low-density a-InGaZnO4 (ρ = 5.24 g/cm³), O atom (bonded to 2 Ga and 1 Zn; 2.78 Å from the defect) at an O vacancy (charge +2; the missing O was bonded to 2 Ga and 1 Zn; nearest metals Ga at 2.2 Å, Zn at 2.3 Å, Ga at 2.6 Å, Zn at 3.0 Å and Ga at 3.3 Å)
functional: DFT (r2SCAN)
remark: not checked against measurements; a learned potential made the glass; the structure isn't a minimum in HSE06; includes a lasting rearrangement of the glass; without the cell's charged background, about 0.2 eV higher per unit of positive charge; with the core hole its sign may differ
initial-state contribution to the O 1s binding energy shift from the average over O atoms in the defect-free film: 0.16 eV
initial-state O 1s core-level binding energy shift relative to the same atom in the defect-free structure: -0.04 eV